Calculated properties

1. In2SbBr, ultrathin sheet: RPBE electron affinity 3.3 eV
2. AsSbSTe2, sheet: PBEsol electron affinity 4.3 eV